Computed values

Compound & Space group & Case & Functional & Remark & Formation energy per atom [eV/atom] \\
\hline
V$_4$InGaC$_2$ & P$\bar{6}$m2 & 1/1 superlattice & SCAN+rVV10 & doubtful: it includes the strain energy of another functional's geometry & -0.5 \\